- near-interface V_N, Si3N4 on the polar faces of GaN, interface 1, GaN (0001) (Ga face)/amorphous Si3N4, d = 5.1 Å into the Si3N4: HSE06 (remark: one site in one model; the glass itself may hold the carrier; includes a wider rearrangement of the stack; its rebonding leaves an atom further out short of a bond; this method missed its lab check) Et − Ev (+3/+1), GaN 0.99 eV